DFT results

We ran LDA+SOC on rhombohedral MnHgSe₂ (space group R-3m) and found that its electronic DOS in a window of about ±0.2 eV centered on the Fermi energy is 0.465 states/eV per atom, its largest local spin magnetic moment μ_spin is 2.484 μ_B and its largest absolute orbital contribution to an atom's magnetic moment is 0.023 μ_B.
When tetragonal SrMnRhP₂ (space group I-4m2) is calculated with HSE (remark: without LO-TO splitting), the ω_max(Γ) is 410 cm-1.
We ran r²SCAN on Al4SnSiS2 (space group I-4) and found that its D_calc is 2.856 g cm⁻³, its mean nearest-neighbour (NN) spacing is 2.448 Å, its unit-cell edge length a is 5.673 Å, its c is 11.52 Å and its ⟨dNN⟩ (S site, 4-fold coordination) is 2.435 Å.
When hexagonal MoPt₃ (space group P6₃/mmc) is calculated with GAM, the electronic DOS in a window of about ±0.4 eV centered on the Fermi energy is 0.947 states/eV per atom.
We ran r2SCAN+rVV10 on tetragonal CuGa₃As₂Te₂ (space group P-4m2) and found that its formation energy from the elements is -0.36 eV per atom.
We ran LDA on trigonal Zr₄CSb₂P (space group P-3m1) and found that its cell volume per atom is 18.8 Å3/atom.
When orthorhombic Co₂RhNi₃Mg₆ (space group Immm) ((001) plane strained biaxially by -2%) is calculated with r²SCAN, the cell volume per atom is 13.3 Å3/atom.
When tetragonal Sr₂SbBr (space group I4₁/amd) is calculated with DSH, the calculated band-gap energy is 2.03 eV.
When monoclinic ordered Cd₀.₅Hg₀.₅S (space group Cm) is calculated with LDA, the formation energy from the elements is -0.47 eV per atom.
We ran GGA-PBEsol on orthorhombic ordered Ba₀.₅Sr₀.₅Si₂ (space group C222₁) and found that its transverse acoustic velocity vT in polycrystalline form is 2.968 km/s and its θD from elastic constants is 341.8 K.
When monoclinic FrRbSeS₃ (space group Cm) is calculated with GGA-PBEsol (remark: doubtful: the cell and its end members may not have kept one structure), the mixing enthalpy with respect to C2/m FrRbSe₄ and C2/m FrRbS₄ is 10.88 meV per atom.
We ran PET-OMat-S+D3(BJ) (machine-learned potential) on CsAgMgTe2 (space group I-4m2) and found that its cell volume per atom is 32.3 Å3/atom.
When monoclinic Zr₂WS₆ (space group C2/m) is calculated with r2SCAN+rVV10, the formation energy from the elements is -1.39 eV per atom.
When tetragonal HfCuAl₅ (space group P4/mmm) is calculated with GGA-PBEsol, the formation energy from the elements is -0.23 eV per atom.
We ran LDA on orthorhombic Ru₂ZnAl₃ (space group Cmmm) and found that its electronic DOS in a window of about ±0.2 eV centered on the Fermi energy is 0.359 states/eV per atom.
When monoclinic PbMgZn₂Se₂Te₂ (space group Cm) is calculated with PET-OMat-S (machine-learned potential), the G_VRH is 12.81 GPa, the VRH Young's modulus is 33.85 GPa, the ν (Hill average) is 0.321, the polycrystalline longitudinal elastic wave velocity vl is 2.913 km/s, the transverse acoustic velocity vT in polycrystalline form is 1.496 km/s and the θD from elastic constants is 164.1 K.
We ran rev-vdW-DF2 on orthorhombic SiS₂ (space group Pna2₁) and found that its calculated direct band gap is 3.077 eV.
When monoclinic Au₂CS₃ (space group P2₁/m) is calculated with r2SCAN+D3(BJ), the lowest optical phonon frequency at Γ (imaginary shown as negative) is 20.77 cm-1.
When tetragonal LaCoP (space group I4₁md) ((001) plane strained biaxially by +0.8%) is calculated with HSE, the cell volume per atom is 18.7 Å3/atom.
We ran HSE on VNi5 (space group Cmmm) and found that its cell volume per atom is 10.7 Å3/atom.
We ran r²SCAN on rhombohedral Cs₄BeP₂ (space group R-3m) and found that its formation energy from the elements is -0.51 eV per atom.
We ran r²SCAN on cubic MoIrGe (space group F-43m) and found that its cell volume per atom is 17.1 Å3/atom.
We ran PBEsol on HSE06 bands with spin–orbit coupling on tetragonal Al₂BP₂As (space group I-4m2) and found that its one-third of the trace of the electron mobility tensor at 300 K is 429.4 cm²/Vs, its basal-plane component of the electron mobility tensor at 300 K is 598.3 cm²/Vs, its μn (∥ c, T = 300 K) is 91.78 cm²/Vs, its average in-plane electron mobility at 300 K (strain plane) is 598.3 cm²/Vs, its mobility of electrons along the normal to the strained plane at T = 300 K is 91.78 cm²/Vs and its isotropically averaged hole mobility (T = 300 K) is 428.9 cm²/Vs.
When Cs2KInCl6 (space group R-3) is calculated with GGA-PBEsol, the formation energy from the elements is -1.76 eV per atom.